{"compound": "Au2 Co1 Cu1 Ge2", "space_group": "Immm, orthorhombic", "method": "PBEsol+DMFT", "calculated bandgap energy [eV]": 0.00}
{"compound": "Ga2 S1 Ti4", "space_group": "C2/m, monoclinic", "method": "r2SCAN meta-GGA", "calculated bandgap energy [eV]": 0.00}
{"compound": "In1 Y2 Zn2", "space_group": "P4/mbm, tetragonal", "method": "r²SCAN+rVV10", "E_f [eV/atom]": -0.54}
{"compound": "Sb1 Sc4 Te3", "space_group": "Pmmm, orthorhombic", "method": "HSE06 hybrid DFT", "calculated bandgap energy [eV]": 0.00}
{"compound": "Pb1 Se5 Sr4", "space_group": "I4/mmm, tetragonal", "method": "LAK", "remark": "doubtful: it includes the strain energy of another functional's geometry", "E_f [eV/atom]": -1.98}
{"compound": "Ga4 Sc1 Ta2", "space_group": "I4/mmm, tetragonal", "method": "LDA+SOC", "density of states within about 0.2 eV of the Fermi energy [states/eV per atom]": 0.386}
{"compound": "Ge2 Ta1 Zr3", "space_group": "P-3m1, trigonal", "method": "PET-OMat-S (machine-learned potential)", "bulk modulus [GPa]": 126}
{"compound": "potassium hexafluoroiridate(IV)", "space_group": "P-3m1, trigonal", "method": "vdW-DF-cx", "net magnetization [μB per atom]": 0.11}
{"compound": "Cd2 La3 O8 Y1", "space_group": "Amm2, orthorhombic", "method": "GGA-PBEsol", "photon energy at which the absorption coefficient reaches 10 μm⁻¹ [eV]": 3.759, "reflectivity at 589 nm [%]": 17.15, "n at 589 nm": 2.414, "absorption index k at 589 nm": 0.005, "n at 193 nm": 2.260, "absorption index k at 193 nm": 1.382}
{"compound": "C2 Cl1 N1 O1", "space_group": "P-1, triclinic", "method": "SevenNet-0+D3(BJ) (machine-learned potential)", "remark": "doubtful: it relaxed to a cell whose proportions differ from the given one's by over 8%", "E_f [eV/atom]": -0.16}
{"compound": "Ag2 Hg1 S4 Sn1", "space_group": "Ama2, orthorhombic", "method": "r2SCAN meta-GGA", "mass per unit volume [g/cm³]": 5.558, "⟨dNN⟩ [Å]": 2.460, "a-axis lattice constant [Å]": 8.308, "length of lattice vector b [Å]": 8.334, "c lattice constant [Å]": 11.45, "⟨d⟩ from the Hg site to its 4 NNs [Å]": 2.590, "observed": "Ag2 Hg1 S4 Sn1 (orthorhombic): density 5.774 g/cm³ (calculated from lattice parameters, X-ray)"}
{"compound": "As2 Ca1 O8 Ti1", "space_group": "C2/m, monoclinic", "method": "HSE06 hybrid DFT", "calculated bandgap energy [eV]": 3.86}